First-principles data

r2SCAN+rVV10 gives a surface Hf atom (bonded to 3 O and 3 F, and to Cl of the adsorbate; 2.7 Å below the adsorbate-free surface's top heavy atom) beside reacted Si2Cl6 (split into Cl5FSi2 (with F from the slab, on Hf) and Cl (on Hf)) on amorphous HfO2 with 6.7 F per nm² (coverage 0.84 per nm²) (remark: one small patch, and a learned potential made the glass; the surface is metastable, as it has a lower form; other products may be lower) a minimum bond distance r_min(Hf–O) of 1.97 Å, a largest bond length d(Hf–O) of 2.01 Å, a minimum bond distance r_min(Hf–F) of 2.19 Å, a largest bond length d(Hf–F) of 2.29 Å and a hafnium–chlorine bond distance to the adsorbate of 2.76 Å.